Calculated properties

B2 Ba1 Ir3 [#191]; PET-OMat-S (machine-learned potential) (remark: without LO-TO splitting); highest zone-center phonon frequency: 599 cm⁻¹
PbO [Pnma], at 3 GPa; rev-vdW-DF2 (remark: doubtful; without LO-TO splitting); highest zone-center phonon frequency: 513 cm⁻¹
Mo2 W1 [#69]; r²SCAN (remark: without LO-TO splitting); highest zone-center phonon frequency: 241 cm⁻¹
Ca1 Cs1 H4 Rb1 [#107]; PBEsol (remark: without LO-TO splitting); highest zone-center phonon frequency: 1119 cm⁻¹
Al5 As4 Ga2 Sb3 [#160]; N12 (remark: without LO-TO splitting); highest zone-center phonon frequency: 377 cm⁻¹
In1 Ir2 Y2 [#71]; PET-OMat-S (machine-learned potential) (remark: without LO-TO splitting); highest zone-center phonon frequency: 183 cm⁻¹
At1 Ca2 O6 Rb1 [#148]; r2SCAN+D3(BJ)-ATM (remark: without LO-TO splitting); highest zone-center phonon frequency: 687 cm⁻¹
In2 Se1 [#63]; PET-OMat-S (machine-learned potential) (remark: without LO-TO splitting); highest zone-center phonon frequency: 110 cm⁻¹